Computed values

AlN, Ge replacing Al next to Be replacing Al, charge -1, spin 1/2, about Cs symmetry, nucleus: N with 1 Be at 1.79 Å, 2 Al at 1.89 Å and 1 Ge at 1.95 Å, 1.95 Å from the atom with the most spin | DD-PBE0 on HSE06 geometries (remark: this charge is never the stable one) | isotropic ¹⁴N hyperfine coupling a: 57.4 MHz | axial ¹⁴N hyperfine coupling b (A∥ = a + 2b): 6.68 MHz | quadrupole coupling eQVzz/h of ¹⁴N: 1.68 MHz | net spin on the atom (in its Voronoi cell): 0.137 electrons